Simulation summary

r²SCAN predicts that Ra6EuCl2F12 (P-6) has a magnetization of 0.19 T.

r²SCAN gives FeUB$_{4}$ (Pbam) a magnetization of 0.57 T and a spin polarization at the Fermi level of 60 %.

r2SCAN+rVV10 gives VP2S6 (P1) a magnetization of 0.061 T.

r²SCAN gives Cr$_{2}$Na$_{2}$AsSe$_{6}$ (C2/m) a magnetization of 0.23 T.

r2SCAN+rVV10 predicts that InLaCa$_{2}$N (P4/mmm) has a magnetization of 0.057 T and a spin polarization at the Fermi level of -47 %.

r2SCAN+U gives MnPo$_{2}$O$_{6}$ (P2$_{1}$/c) a magnetization of 0.28 T.

r²SCAN gives VCr3Pt12 (P4/mmm) a magnetization of 0.50 T and a spin polarization at the Fermi level of 51 %.

r²SCAN predicts that EuV2O6(IO3) (Pbcm) has a magnetization of 0.39 T.

r²SCAN gives CrAlSe$_{3}$ (Pnma) a magnetization of 0.29 T.

r2SCAN+rVV10 predicts that Nb$_{4}$AuP$_{2}$S$_{20}$ (C2/c) has a magnetization of 0.019 T and a spin polarization at the Fermi level of -99 %.

r²SCAN gives NbCaSi$_{2}$O$_{7}$ (C2) a magnetization of 0.087 T.

r²SCAN gives Li3RhNp2Se6 (C2/m) a magnetization of 0.35 T.

r²SCAN gives AmCu$_{2}$Ac$_{3}$O$_{8}$ (P4mm) a magnetization of 0.29 T and a spin polarization at the Fermi level of 73 %.

r²SCAN gives Rh2Pt8Zn (C2/m) a magnetization of 0.12 T and a spin polarization at the Fermi level of 10 %.

r²SCAN predicts that Mg2Ni3Ir (P63/mmc) has a magnetization of 0.20 T and a spin polarization at the Fermi level of -31 %.

r²SCAN predicts that Pt$_{2}$FeV$_{2}$ (C2/m) has a magnetization of 0.076 T and a spin polarization at the Fermi level of 36 %.

r2SCAN+rVV10 predicts that NbKCsCl$_{6}$ (P-31c) has a magnetization of 0.037 T.

r2SCAN+rVV10 predicts that V$_{3}$TaSe$_{8}$ (P-6m2) has a magnetization of 0.080 T and a spin polarization at the Fermi level of -15 %.

r2SCAN+U predicts that Ca15NiIr4O24 (P2) has a magnetization of 0.042 T and a spin polarization at the Fermi level of -100 %.

r²SCAN gives LaMg2InGe (I4mm) a magnetization of 0.038 T and a spin polarization at the Fermi level of 0.0 %.

r2SCAN+U predicts that Cr$_{5}$O$_{8}$ (C2/m) has a magnetization of 0.73 T and a spin polarization at the Fermi level of 100 %.

r²SCAN predicts that PdCoB (Fdd2) has a magnetization of 0.22 T and a spin polarization at the Fermi level of -36 %.

r2SCAN+U predicts that PuBaKBr$_{6}$ (P4$_{2}$nm) has a magnetization of 0.15 T.

r²SCAN gives ZnNaF$_{4}$ (P2$_{1}$/c) a magnetization of 0.15 T.